Calculated properties

Within r2SCAN on r2SCAN+rVV10 geometries, reacted CO2 (turned into C2H3O2 (with CH3 from the slab, on Si)) on low-cristobalite SiO₂(101) with surface Si–CH₃ species at an areal density of 4.9 nm⁻² (areal coverage of 0.61 per square nanometer) (remark: other products may be lower) is found to have a change in vacuum level on adsorption (after minus before) of -0.03 eV.